DFT results

r2SCAN on HSE06 geometries gives a pair made of S on the O site and Na on the Zn site in ZnO (charge 0, spin 1/2, about C3v symmetry, nucleus: Zn with 4 O at 1.94 to 2.01 Å, 5.04 Å from the atom with the most spin, mean of 3 alike) (remark: this charge is never the stable one; the isotropic part lacks core polarization) an isotropic ⁶⁷Zn hyperfine coupling a of -4.95 MHz and an axial ⁶⁷Zn hyperfine coupling b (A∥ = a + 2b) of 0.95 MHz.